Simulation summary

When the reaction Nb(CH3O)4* → Nb(CH3O)3* + CH3O* on Si-terminated NbSi2(10-12) is calculated with r²SCAN+rVV10//rev-vdW-DF2 (remark: the same calculation in rev-vdW-DF2 missed its lab check; no saddle was found on the path), the ΔE_max of the proposed path vs. adsorbed reactant is 0.03 eV.

We ran r²SCAN+rVV10//rev-vdW-DF2 on Co(CH2CHCH2)(CO)2* dissociation into Co(CO)2* and CH2CHCH2* on the Al/Co-terminated CoAl(110) surface (remark: the same calculation in rev-vdW-DF2 missed its lab check; the energy of spin polarization is rev-vdW-DF2's; no saddle was found on the path; the slab's lower magnetic state isn't used) and found that its ΔE_max of the proposed path vs. adsorbed reactant is 0.90 eV.

We ran RPBE//rev-vdW-DF2 on the reaction RhCl2* → RhCl* + Cl* on Si-terminated MnP-type RhSi(011) (axes b < a < c) (remark: no saddle was found on the path; the top lies below the separated reactants or products) and found that its ΔE_max of the proposed path vs. adsorbed reactant is -0.29 eV.

We ran RPBE//rev-vdW-DF2 on the surface reaction O3_ads → O2_ads + O_ads on single-crystal Rh(211) (remark: it probably has a faster way to split; no saddle, as the path falls straight to the products) and found that its ΔE_max of the proposed path vs. adsorbed reactant is 0.51 eV and its E_max of the proposed path vs. gas-phase reactant is -1.87 eV.

When the surface step Ta(CH3)(ads) → Ta(ads) + CH3(ads) on TaSi2(10-12) with Si termination is calculated with rev-vdW-DF2 (remark: this method missed its lab check; an earlier saddle may be higher; no saddle, and the path may rise further; the top lies below the separated reactants or products), the ΔE_max of the proposed path vs. adsorbed reactant is 0.42 eV.

When the surface reaction WO2Br2_ads → WOBr2_ads + O_ads on single-crystal W(110) is calculated with rev-vdW-DF2 (remark: this method missed its lab check; a bond is so stretched that an adsorbate may be little more than its pieces; the barrier may be far too high, as the path may not begin at the reactant's lowest pose; no saddle, as the path falls straight to the products; further bonds break past the saddle), the ΔE_max of the proposed path vs. adsorbed reactant is 0.52 eV.

When the dissociation step H2(a) → 2 H(a) over Ru(0001) with an adlayer of 5.9 C2H5 per nm² (cell cross-section 1.02 nm^2) is calculated with r²SCAN+rVV10//rev-vdW-DF2 (remark: the same calculation in rev-vdW-DF2 missed its lab check on clean surfaces' barriers; a stray imaginary mode, so a lower structure may lie near; an adsorbed state may be short-lived; getting through the layer probably has a higher barrier; no saddle, as the path falls straight to the products; the top lies below the separated reactants or products), the ΔE_max of the proposed path vs. adsorbed reactant is -0.19 eV.

When the elementary step RuH(PF3)4* → RuH(PF3)3* + PF3* on the Ru/Si-terminated (110) surface of RuSi in the CsCl structure type is calculated with r²SCAN+rVV10//rev-vdW-DF2 (remark: the same calculation in rev-vdW-DF2 missed its lab check; no saddle was found on the path), the ΔE_max of the proposed path vs. adsorbed reactant is 0.27 eV.

When the surface reaction Zn(C2H5)2F_ads → Zn(C2H5)2_ads + F_ads on single-crystal Mo(110) is calculated with r²SCAN+rVV10//rev-vdW-DF2 (remark: the same calculation in rev-vdW-DF2 missed its lab check; a bond is so stretched that an adsorbate may be little more than its pieces; the path may not begin at the reactant's pose; no saddle was found on the path), the ΔE_max of the proposed path vs. adsorbed reactant is 0.00 eV.

When the reaction Ti(NH2)CpCl2* → Ti(HCl)Cp(NH)Cl* on N/Ti-terminated TiN(100) is calculated with r²SCAN+rVV10//rev-vdW-DF2 (remark: the same calculation in rev-vdW-DF2 missed its lab check; no saddle, and the path may rise further; the top lies below the separated reactants or products), the ΔE_max of the proposed path vs. adsorbed reactant is 2.50 eV.

We ran optB88-vdW//rev-vdW-DF2 on the formation of Mo(NH)* and (CH3)3CNH* from Mo((CH3)3CNH)(NH)* on the Mo/N-terminated (001) facet of β-phase Mo2N (remark: the same calculation in rev-vdW-DF2 missed its lab check; no saddle was found on the path) and found that its ΔE_max of the proposed path vs. adsorbed reactant is 1.16 eV.

We ran optB88-vdW//rev-vdW-DF2 on the splitting of surface-bound HI into adsorbed hydrogen and iodine atoms on Al-terminated Al3Ta(110) (remark: the same calculation in rev-vdW-DF2 missed its lab check; no saddle, as the path falls straight to the products; the top lies below the separated reactants or products) and found that its ΔE_max of the proposed path vs. adsorbed reactant is -0.01 eV and its E_max of the proposed path vs. gas-phase reactant is -0.37 eV.

We ran r²SCAN+rVV10//rev-vdW-DF2 on dissociation of adsorbed SiH3Cl into adsorbed SiH3 and an adsorbed Cl atom on Si-terminated IrSi(011) (axes b < a < c) (remark: the same calculation in rev-vdW-DF2 missed its lab check; no saddle, as the path falls straight to the products; further bonds break past the saddle; the top lies below the separated reactants or products) and found that its ΔE_max of the proposed path vs. adsorbed reactant is -0.03 eV and its E_max of the proposed path vs. gas-phase reactant is -0.49 eV.

When the reaction Ir(Cp)* → Ir* + (Cp)* on Ir(211) is calculated with rev-vdW-DF2 (remark: this method missed its lab check; no saddle, and the path may rise further), the ΔE_max of the proposed path vs. adsorbed reactant is 0.61 eV.

When Ta(NH2)Cl3* → Ta(NH2)Cl2* + Cl* on the N-terminated ε-TaN(10-11) surface is calculated with rev-vdW-DF2 (remark: this method missed its lab check; no saddle was found on the path), the ΔE_max of the proposed path vs. adsorbed reactant is 0.00 eV.

We ran r²SCAN+rVV10//rev-vdW-DF2 on the surface reaction Co(CH3N(CH3)CH2CHN(CH3)CH3)Cl2(ads) → CoCl2(ads) + CH3N(CH3)CH2CHN(CH3)CH3(ads) on Si-terminated CoSi2(111) (remark: the same calculation in rev-vdW-DF2 missed its lab check; a bond is so stretched that an adsorbate may be little more than its pieces; the barrier may be far too high, as the path may not begin at the reactant's lowest pose; no saddle was found on the path) and found that its ΔE_max of the proposed path vs. adsorbed reactant is 0.92 eV.